Computed values

Compound  Symmetry  Method  Remark  Formation energy [eV/atom]
ScCu2InO4  P312  PBE  doubtful: it includes the strain energy of another functional's geometry  -1.7
Zr3InN4  Pm-3m  LDA  -  -1.5
MoCSi  I4mm  PBEsol  -  0.3
FeTaO4  P21/c  LDA  not the ground state; doubtful: it includes the strain energy of another functional's geometry  -2.4
orthorhombic AlB3N4  Imm2  LDA  doubtful: it includes the strain energy of another functional's geometry  -1.3
cubic Cu4NBr  P-43m  PBEsol  -  0.4
trigonal HgZnSTe  P3m1  PET-OMat-S (machine-learned potential)  -  -0.3
chalcopyrite lithium indium diselenide  -  LDA  doubtful: it includes the strain energy of another functional's geometry  -0.8